When Al(C2H5)3 on C2H5-covered, Al-terminated θ-CuAl2(001) (C2H5 coverage 6.2 nm⁻²) (surface cell area 1.46 nm²) is calculated with r2SCAN+rVV10//rev-vdW-DF2 (remark: a rough estimate, and no saddle; the path's top lies elsewhere), the penetration barrier through the adlayer, relative to the gas-phase molecule is 0.73 eV.